Calculated properties

| Crystal | Symmetry | System | Theory | Result |
|---|---|---|---|---|
| cubic Ag3AsSe4 | P-43m, cubic | - | HSEsol | calculated electronic band gap 0.0 eV |
| rhombohedral cesium hexachloroantimonate | R-3, rhombohedral | -1.2% biaxial strain in the (0001) plane | r2SCAN | wavenumber of the lowest-lying optical phonon at the Brillouin zone centre (negative if imaginary) 44.36 cm⁻¹; one-third of the trace of the high-frequency dielectric tensor 2.932; isotropically averaged refractive index n(λ → ∞) 1.712; optical birefringence (extraordinary minus ordinary) 0.019 |
| tetragonal ZnAt2 | P4_2/nmc, tetragonal | - | LDA | V/N 37 Å3/atom |
| HfFeGa5 | P4/mmm | -3.6% uniaxial strain along [100] | LAK | calculated electronic band gap 0.0 eV |